First-principles data

| Compound | System | Method | Shortest bond length Ir-Ir [Å] | Longest bond length Ir-Ir [Å] | Bond length Ir-N (to the adsorbate) [Å] |
|---|---|---|---|---|---|
| O-covered Ir(111) (0.25 ML, fcc sites, 2×2) | surface Ir atom (bonded to 9 Ir, and to N of the adsorbate; 1.1 Å below the adsorbate-free surface's top heavy atom) beside intact adsorbed HNEt2, coverage 0.98 per nm² | r2SCAN+rVV10 | 2.72 | 2.80 | 2.23 |